{"formula": "zinc blende indium phosphide", "case": "beryllium-for-indium substitution (Be_In)", "xc": "r2SCAN+rVV10", "d_NN(Be–P) at q = -1 [Å]": 2.26, "distance of the Be atom from the lattice site, charge -1 [Å]": 0.05}